Calculations on a Zn-on-Al substitution in indium gallium aluminum phosphide (InGa$_{3}$Al$_{2}$P$_{6}$) (Pmm2) (on 1 of 4 sublattice sites) with GGA-PBEsol (remark: doubtful) yield a substitutional energy of 1.31 eV.